Simulation summary

compound & case & functional & remark & electron affinity [eV] \\
\hline
GeBiSbTe4 & sheet & HSE06@PBE & - & 4.0 \\
BiSbTe$_3$ & nanosheet & DFT-LDA & doubtful & 4.0 \\
PbI2 & sheet & rSCAN & - & 3.7 \\
SnO$_2$ & nanosheet & rSCAN & - & 5.4 \\
ordered W$_{0.5}$Mo$_{0.5}$Te$_2$ & nanosheet, under an in-plane biaxial strain of +1.6% & r²SCAN & - & 4.0 \\
GaN & sheet & GGA-PBE & - & 3.1 \\
Al$_2$BN$_3$ & nanosheet, under an in-plane biaxial strain of +2% & r²SCAN & - & 1.9 \\
InSbS$_3$ & nanosheet & GGA-PBE & doubtful & 5.3 \\
SnMgO$_2$ & nanosheet, under an in-plane biaxial strain of +1% & DFT-LDA & doubtful: it relaxed to a cell whose proportions differ from the given one's by over 8% & 3.1 \\
MoSe$_2$ & nanosheet & revPBE+SOC & - & 3.8 \\
ordered Hf$_{0.5}$Zr$_{0.5}$Se$_2$ & nanosheet, under an in-plane biaxial strain of +1% & r²SCAN & - & 5.1 \\
Sb$_2$Ge$_3$O$_9$ & nanosheet, uniaxial strain of +1% in the sheet plane, transverse to the shortest primitive vector & DFT-LDA & - & 2.6 \\
BiSbSe$_3$ & nanosheet, under an in-plane biaxial strain of +1.2% & GGA-PBEsol & - & 5.2 \\
PtSe2 & sheet, -0.5% uniaxial strain in its plane, at right angles to a shortest lattice vector & LAK & - & 4.3 \\
CoBr2 & sheet, -1.5% biaxial strain in its plane & MS2 & - & 4.9 \\
ZrO2 & sheet & HSE & - & 2.6 \\
ordered ScSbS$_{1.5}$TeSe$_{0.5}$ & nanosheet & GGA-PBEsol & doubtful & 3.8 \\
HfNI & nanosheet, under an in-plane biaxial strain of +1% & optB88-vdW & - & 4.4 \\
GeBiInTe4 & sheet & GGA-PBE & doubtful & 5.1 \\
Hf$_3$SnS$_8$ & nanosheet & WC & - & 6.5 \\
BSb & nanosheet & HSE & - & 4.2 \\
CoCl2 & sheet & HSE & - & 4.0 \\
SnSe & nanosheet, under an in-plane biaxial strain of +0.75% & WC & - & 3.6 \\
ordered Hf$_{0.5}$Zr$_{0.5}$SSe & nanosheet & optB86b-vdW & - & 5.3 \\